Computed values

Task: estimate the HSE06@PBE result for trigonal ZnI2 [No. 164].
Answer: calculated energy gap 2.70 eV
As measured, ZnI2 (I41/acd) has a band gap of 4.75 eV.